Computed values

HSE06 predicts that a Hf atom (bonded to 5 O at 1.96 to 2.15 Å; 3.7 Å from the defect's centre; 2.3 Å into the amorphous HfO2 from the interface) at a Si vacancy (charge 0; 0.4 Å into the Si from the interface) in a stack of HfO₂/Si(001) (remark: one small model of the interface) has a ground-state IAO charge of Hf of 1.54 e.